Computed values

With HSE06 on r2SCAN geometries, we obtain for an O atom (bonded to 2 In and 1 Ga at 1.84 to 2.15 Å) in low-density amorphous structure of InGaZnO4 at 4.75 grams per cubic centimetre (melt-quench model no. 2, without defects) (remark: such values missed their lab check; a learned potential made the glass) a C_Q (e²qQ/h) of ¹⁷O of 6.03 MHz.